Simulation summary

| formula | symmetry | functional | result |
|---|---|---|---|
| PuOF | P4/nmm | r2SCAN+U | number of electrons in occupied 6d states per Pu atom 1.1; band center ε_6d − E_VBM of occupied Pu states -5.32 eV; number of electrons in occupied 5f states per Pu atom 5.2; band center ε_5f − E_VBM of occupied Pu states -0.87 eV; number of electrons in occupied 2p states per O atom 4.7; band center ε_2p − E_VBM of occupied O states -4.16 eV |
| ordered Cu₂Sn₀.₅Ge₀.₅ | Cmcm | DFT-r2SCAN | volume 14.4 Å³ per atom |
| Rb3Ca2Br7 | I4/mmm | r2SCAN+rVV10 | calculated bandgap 4.76 eV |
| rubidium bismuth fluoride (Rb₄BiF) | Cmcm | r2SCAN with spin–orbit coupling | spin splitting of the valence band 0.00 meV; valence-band spin-splitting coefficient α 0.00 eV Å; CB spin splitting 0.00 meV; SOC-induced spin-splitting parameter α (conduction band) 0.00 eV Å |
| Ca-Ag-Zn compound Ca₂AgZn₂ | C2/c | DFT-r2SCAN | reflectivity at 450 nm 69 %; reflectivity at 550 nm 75 %; reflectivity at 633 nm 76 %; reflectivity at 650 nm 77 % |
| Y-Sc-Fe compound Y₃ScFe₈ | R3m | DFT-r2SCAN | first-neighbor distance r(Fe–Fe) 2.54 Å; first-neighbor distance r(Y–Fe) 2.96 Å; first-neighbor distance r(Sc–Fe) 2.98 Å |
| tantalum nickel silicide (Ta₃Ni₄Si₄) | Immm | DFT-r2SCAN | formation enthalpy -0.60 eV/atom |
| C₂₄H₂₈Co₂ | P1̄ | r2SCAN+rVV10 | elastic constant C24 -0.8 GPa; elastic constant C25 1.1 GPa; elastic constant C26 0.9 GPa; elastic constant C34 0.3 GPa; elastic constant C35 -0.9 GPa; elastic constant C36 -0.2 GPa |
| copper magnesium selenide (Cu₂MgSe₂) | Pnnm | DFT-r2SCAN | bulk elastic modulus 77 GPa |
| lutetium cobalt germanide (LuCo₂Ge₂) | I4/mmm | DFT-r2SCAN | modulus of elasticity in shear 80.7 GPa; E 197 GPa; Poisson coefficient 0.22; density 9.61 g/cm³; bulk modulus of elasticity 118 GPa; universal anisotropy factor AU 0.08 |
| Y-Zn compound Y₆Zn₂₃ | Fm3̄m | DFT-r2SCAN | real permittivity ε′ at 633 nm -3.1; imaginary part of the dielectric function at 633 nm 25 |
| cobaltite (CoAsS) | - | DFT-r2SCAN | hole effective mass along b 0.58 m0; hole mass along the a-axis 0.59 m0; mh* along c 0.72 m0 |
| strontium silver gold nitride (Sr₄AgAuN) | Cmcm | DFT-r2SCAN | first-neighbor distance r(Sr–N) 2.57 Å; first-neighbor distance r(Sr–Ag) 3.19 Å; first-neighbor distance r(Sr–Au) 3.21 Å |
| La-Y-Mg-Au compound LaYMg₂Au₄ | R3̄m | DFT-r2SCAN | N(EF) 0.60 per eV per atom |
| Cs₃PCl₇ | P4/mbm | r2SCAN+rVV10 | net spin moment 0.00 Bohr magnetons per atom |
| Sr-Rh-Cd compound Sr₂Rh₂Cd | Immm | DFT-r2SCAN | average Bader charge of Sr 1.27 e; average Bader charge of Rh -1.17 e; average Bader charge of Cd -0.22 e |